Formula & Case & Theory & Remark & Result \\
\hline
adsorbed O atom on CO-precovered Mo(110), CO precoverage 10.7 × 10¹⁴ cm⁻² & slab area 1.12 × 10⁻¹⁴ cm² per cell & RPBE//rev-vdW-DF2 & the same calculation in rev-vdW-DF2 missed its lab check on clean surfaces & formation energy referenced to gas-phase H2O and H2 -0.33 eV; change in adsorbate binding energy from the clean surface (positive = weakened, negative = strengthened) 1.08 eV \\
ZnO adsorbed on W(110) & - & optB88-vdW//rev-vdW-DF2 & the same calculation in rev-vdW-DF2 missed its lab check; some starts fell apart, so it may be short-lived & formation energy w.r.t. Zn(s) + H2O(g) + H2(g) -1.20 eV \\
CH2C(O)CHC(CH2)O adsorbed on Rh(111) precovered with 6.0 O per nm² & 1.01 nm² cell & RPBE//rev-vdW-DF2 & the same calculation in rev-vdW-DF2 missed its lab check on clean surfaces & formation energy taking CH4(g), H2O(g) and H2(g) as reference states 8.23 eV; change in adsorbate binding energy from the clean surface (positive = weakened, negative = strengthened) 1.10 eV \\
interstitial O in amorphous In-Zn-O with an In/Zn atomic ratio of 1/3 & at a site where it rests at charge 0 as a peroxide ion, with O bonded to Zn at 2.08 Å, In at 2.27 Å, and O bonded to Zn at 2.02 Å, Zn at 2.02 Å, Zn at 2.05 Å, Fermi level at the conduction band minimum, against ½O2 & hybrid DFT (HSE06) & a learned potential made the glass; not checked against measurements, and a related check on crystals missed; a single hole may be bound too weakly; one site in one model; includes a lasting rearrangement of the glass & E_form, charge state -1 0.92 eV \\